Computed values

compound	symmetry	case	functional	result
orthorhombic lithium iron titanium oxide Li4Fe2Ti2O9	No. 65	compare: mixture	DFT-PBEsol	V0 (PBEsol) 9.69 Å³ per atom; energy of formation ΔEf (GGA-PBEsol) -2.231 eV atom⁻¹; largest magnetic moment on any atom in GGA-PBEsol 3.41 Bohr magnetons
MgNiP	P63/mmc	-	DFT-r2SCAN	D_calc 4.25 g/cm3; energy relative to the most stable decomposition products 73 meV atom⁻¹; E_coh per atom 3.85 eV atom⁻¹; DOS at EF 0.50 per eV per atom